Computed values

When the NbZnGa (100) surface [P4/nmm] (3.7 Å thick film) is calculated with optB88-vdW (remark: doubtful), the WF is 3.99 eV.
We ran N12 on a slab model of the (001) surface of Au6Cu5In (film thickness ~13 Å, {110}-oriented with respect to the parent cubic axes, Ni in place of the outermost Au) and found that its WF is 4.36 eV.
When the MoCu (110) surface [P4/mmm] (7.2 Å thick film) is calculated with HSE06, the WF is 4.11 eV.
When the (10-11) surface of MnSn [P6/mmm] (7.4 Å film) is calculated with PBEsol, the WF is 4.39 eV.
We ran HISS on the (101) surface of Hf5Ru4Co [P4/mmm] (6.3 Å film) and found that its WF is 3.48 eV.
When the Zr2TiC2 (010) surface [C2/m] (9.3 Å thick film) is calculated with r²SCAN, the WF is 3.61 eV.
We ran r²SCAN on the Ti3Mo2Zn (101) surface [P4/mmm] (6.0 Å thick film) and found that its WF is 3.43 eV.
We ran BEEF-vdW on the TaMo6 (10-11) surface [R-3m] (7.6 Å thick film) and found that its WF is 4.23 eV.
We ran HSE06 on the In2CuAu3Sn3 (11-20) surface [P3m1] (6.9 Å thick film) and found that its WF is 4.31 eV.
We ran r2SCAN+D3(BJ) on the Zn3Al (110) surface [P4/mmm] (11.8 Å thick film) and found that its WF is 4.53 eV.
We ran r²SCAN on the NbW4Mo (100) surface [C2/m] (3.9 Å thick film) and found that its WF is 4.32 eV.
When the Pt2Cu3Al2 (11-20) surface [R3m] (4.1 Å thick film) is calculated with PBEsol, the WF is 4.76 eV.
When the (110) surface of Sr2MgZn [P4/mmm] (5.5 Å film) is calculated with r²SCAN, the WF is 2.63 eV.
We ran r2SCAN+D3(BJ)-ATM on the (010) surface of FrRbO4 [C2/m] (4.3 Å film) and found that its WF is 3.64 eV.
When the Pt3CuAl6 (11-20) surface [P3m1] (6.3 Å thick film) is calculated with HSE06, the WF is 4.66 eV.
When the (001) surface of V2WSi6 [C222] (6.4 Å film) is calculated with optB86b-vdW, the WF is 4.32 eV.
We ran r²SCAN on the (110) surface of Pt5Ni4Cu [P4/mmm] (3.8 Å film) and found that its WF is 5.30 eV.
When the MgAu4Zn2Al (10-10) surface [R-3m] (5.2 Å thick film) is calculated with PBEsol+D3(BJ), the WF is 4.65 eV.
When the HfTiNbSi6 (110) surface [Imm2] (9.1 Å thick film) is calculated with r2SCAN+SOC, the WF is 3.87 eV.
We ran HSE06 on the Ta4W3 (010) surface [Cm] (6.4 Å thick film) and found that its WF is 4.10 eV.
When the V2W5 (001) surface [C2/m] (20.6 Å thick film) is calculated with PBEsol, the WF is 4.01 eV.
When a 2D slab of AgGeSeS2 [C2/m] (number of layers: 1) is calculated with HSE06+D3(BJ), the WF is 5.91 eV.
When the Ta2Ru3 (110) surface [I4/mmm] (8.9 Å thick film) is calculated with PBEsol, the WF is 4.61 eV.
We ran GAM on the TaMo2CN2 (11-20) surface [P-6m2] (7.2 Å thick film) and found that its WF is 4.30 eV.
We ran r²SCAN on the Sc4Ru2PdGa (11-20) surface [R-3m] (11.4 Å thick film) and found that its WF is 3.85 eV.
When a slab model of the (101) surface of NbIr (~9 Å thick) is calculated with MGGAC, the WF is 4.71 eV.
When the Ta6WMo5 (001) surface [Immm] (6.8 Å thick film) is calculated with r²SCAN, the WF is 4.72 eV.
We ran r2SCAN+D3(BJ) on the Ca3CuIn3Si2 (10-10) surface [P-62m] (18.7 Å thick film) and found that its WF is 3.11 eV.
We ran r²SCAN on the (11-20) surface of Sc4GaAlN2 [P-6m2] (4.8 Å film) and found that its WF is 3.19 eV.
When the (110) surface of TiNb4Mo5 [P4/mmm] (9.0 Å film) is calculated with r²SCAN, the WF is 4.50 eV.
As measured, Te (P3121) has a work function of 4.72 eV. We ran LDA on the (0001) surface of Te [P3121] (4.0 Å film) (remark: doubtful) and found that its WF is 4.25 eV.
When the (0001) surface of Ir2CuAl4 [R-3m] (13.3 Å film) is calculated with HISS+SOC, the WF is 3.98 eV.